DFT results

At the HSE06 level, monoclinic SrPb5Si2Cl4 [#12] shows an average DOS within approximately ±0.4 eV of the Fermi level of 0.120 states/eV per atom and a highest Γ-point phonon frequency of the simulation cell of 314.8 cm^-1.